With r2SCAN+rVV10, we obtain for silver bismuth telluride (AgBiTe2) (R-3m) a bulk modulus B of 56 GPa.
With r2SCAN, we obtain for Pb2Al2Si2O9 (Pbcn) a bulk modulus B of 104 GPa.
Calculations on Ni2GeP (Pbcm) with r2SCAN yield an ε′(633 nm) of -7.0 and an ε2 at 633 nm of 16.
With r2SCAN+rVV10 shifted to the HSE06 gap, we obtain for iridium(III) bromide (IrBr3) (P-31m) a direct optical absorption onset E_onset at 1 μm⁻¹ of 3.00 eV, a calculated optical absorption onset relative to Eg of 0.24 eV, a direct optical absorption onset E_onset at 10 μm⁻¹ of 3.19 eV, a direct-transition absorption coefficient α(589 nm) of 0.00 per μm and an ideal solar cell efficiency η (thickness L = 0.5 μm, direct absorption) of 4.3 %.
With r2SCAN, we obtain for Pd2Au3 (Cmcm) an average Bader volume per Pd atom of 15.2 Å³ and an average Bader volume per Au atom of 17.3 Å³.
With r2SCAN, we obtain for IrAl3 (Cmcm) an Ir-5d N(EF) per eV per Ir atom of 0.24 and an Al-3p N(EF) per eV per Al atom of 0.12.
With r2SCAN, we obtain for Sm10S19 (P42/n) a conduction-band effective mass parallel to the ab plane of 0.33 mₑ and an electron effective mass me* along the c direction of 0.65 mₑ.
With r2SCAN+rVV10, we obtain for Cs4EuBr6 (R-3c) a μ_0M_s of 0.18 T.
Calculations on VC10O6N3H8 (C2) with r2SCAN+rVV10 yield a shortest N–H bond length of 1.02 Å, a shortest C–H bond length of 1.07 Å, a shortest C–O bond length of 1.22 Å, a shortest C–N bond length of 1.33 Å and a shortest V–O bond length of 1.63 Å.
Calculations on Ca3BiP (Pm-3m) with r2SCAN+rVV10 yield a C11 of 108 GPa, a C12 of 7.6 GPa and a C44 of 21.8 GPa.
Calculations on Sr9Tl4H (I4/m) with r2SCAN yield a width of the photon-energy range with hyperbolic dispersion of 0.00 eV and an interband ε2 averaged over 800–2500 nm of 22.
With r2SCAN, we obtain for lanthanum hafnate (La2Hf2O7) (Cmc21) a mh* (∥ c) of 2.8 mₑ, a b-axis hole effective mass of 6.7 mₑ and a hole effective mass along [100] of 9.5 mₑ.
Calculations on RbPb2F5 (Immm) with r2SCAN yield an average Bader volume per Rb atom of 26.1 Å³, an average Bader volume per Pb atom of 21.2 Å³ and an average Bader volume per F atom of 16.2 Å³.
With r2SCAN, we obtain for Sr3Ni4Sb4 (I-43m) an interband contribution to ε2 at 3 eV of 8.3 and an interband contribution to ε2 at 5 eV of 6.5.
Calculations on SrAg9Zn2 (I41/amd) with r2SCAN yield an intraband plasma frequency of 4.41 eV, an RMS Fermi velocity of 7.38 ×10⁵ m/s, a ρ0λ product of 20.2 ×10⁻¹⁶ Ω m², a minimum plasma frequency of 4.16 eV, a max. plasma freq. of 4.88 eV and a best-axis ρλ of 17.3 ×10⁻¹⁶ Ω m².
Calculations on Li2YZrF8 (I-4) with r2SCAN yield a DOS effective mass md* of the conduction band of 9.9 mₑ, an effective density of states for electrons at room temperature of 7.8e+20 cm⁻³, a CB1–CB2 separation within the CBM spin channel of 0.66 eV, an energy of the opposite-spin conduction band minimum above the CBM of 0.65 eV, a hole DOS effective mass of 20 mₑ and a valence band effective density of states Nv at room temperature of 2.2e+21 cm⁻³.